crystal; functional; remark; hole barrier from the lower sheet into the upper [eV]
MgI2/SnS2 vdW heterojunction; r2SCAN+rVV10 with HSE06 band edges; this method failed a lab check: barrier for holes; -0.627
HfSe3/GaS vdW heterojunction; r2SCAN+rVV10 with HSE06 band edges; this method failed a lab check: barrier for holes; -1.13
PtS2/WTe2 vdW heterojunction; r2SCAN+rVV10 with HSE06 band edges; this method failed a lab check: barrier for holes; 2.02
MoxW1−xSe2 (x = 0.25)/SnSb2Te4 vdW heterojunction; r2SCAN+rVV10 with HSE06 band edges; this method failed a lab check: barrier for holes; 0.359